compound & space group & system & theory & remark & result \\
\hline
HfNbCN & P3m1 & Mo substituting for Hf (next to 6 N), 25% Mo & r2SCAN+SOC & - & density of states within about 0.4 eV of the Fermi energy 0.384 states/eV per atom \\
Pd2Ge & P31m & Ni replacing Ge (Ni_Ge) (site 1 of 2), on 1 of 9 sublattice sites & DFT (PBEsol) & - & density of states within about 0.4 eV of the Fermi energy 0.496 states/eV per atom; spin polarization around the Fermi energy -11.39 %; total magnetic moment per cell 0.862 μB; maximum local spin moment 0.498 μB \\
B5N4As & Imm2 & Zn atom occupying a B lattice site (next to 3 N), 1 out of 25 & GFN1-xTB (tight binding) & doubtful: the cell isn't fully relaxed & density of states within about 0.4 eV of the Fermi energy 0.043 states/eV per atom \\
PtPd2Ni5 & Pmm2 & - & DFT (r2SCAN) & - & density of states within about 0.4 eV of the Fermi energy 1.130 states/eV per atom; spin polarization around the Fermi energy -72.17 %; maximum local spin moment 0.931 μB \\
ordered Hf3Zr0.5Ti0.5N & Fm-3m & - & AM05 & - & density of states within about 0.4 eV of the Fermi energy 0.877 states/eV per atom; Hf3ZrN–Hf3TiN mixing energy (Pm-3m endmembers as reference) 8.075 meV atom⁻¹ \\
PbSn2HgTe4 & P2/m & neutral Pb on the Hg site (Pb_Hg), supercell of 32 atoms & r2SCAN+SOC & - & density of states within about 0.4 eV of the Fermi energy 0.298 states/eV per atom \\
MgZrRuRh & P4mm & Li substituting for Mg, 1 in 8 & r2SCAN+rVV10 & - & density of states within about 0.4 eV of the Fermi energy 0.472 states/eV per atom \\
WMnPd14 & P4/mmm & neutral Pd vacancy (site 2 of 5), 32-atom cell & HSE12 & - & density of states within about 0.4 eV of the Fermi energy 0.515 states/eV per atom; spin polarization around the Fermi energy -28.39 %; total magnetic moment per cell 10.23 μB; maximum local spin moment 4.509 μB \\
Fe5CoNi2 & P2/m & well-separated dopants & hybrid DFT (HSE06) & - & density of states within about 0.4 eV of the Fermi energy 0.294 states/eV per atom; spin polarization around the Fermi energy -28.34 %; total magnetic moment per cell 36.6 μB; maximum local spin moment 3.153 μB \\
ordered In2.5Al0.5N2As & P3m1 & Cd replacing In (Cd_In) (site 1 of 5), on 1 of 15 sublattice sites & DFT (r2SCAN) & - & density of states within about 0.4 eV of the Fermi energy 0.143 states/eV per atom \\
ZrMnIr & C2/m & Ti substituting for Mn, 1 in 12 & HSEsol & - & density of states within about 0.4 eV of the Fermi energy 0.610 states/eV per atom; spin polarization around the Fermi energy -0.22 %; maximum local spin moment 3.708 μB \\
ordered TaW0.5Mo0.5 & F-43m & neutral vacant Mo site (Va_Mo), supercell of 32 atoms & rSCAN & - & density of states within about 0.4 eV of the Fermi energy 0.784 states/eV per atom \\